Simulation summary

We ran ωB97M-V//r2SCAN+rVV10 on ZrCp(NMe2)3 adsorbed on a free monolayer of WS2 (0.72 intact molecules per nm²) (remark: not checked against measurements) and found that its adsorption energy (negative if bound) is -0.92 eV.
We ran r2SCAN+rVV10 on tetragonal P42/nmc HfO2 with Y substituting 3.12% of the cation sites and F substituting 1.56% of the anion sites (relaxed lattice parameters and positions (zero stress), one Hf31YO63F SQS, no configurational averaging) (remark: not checked against measurements) and found that its Hill bulk modulus is 195 GPa and its Hill shear modulus is 65 GPa.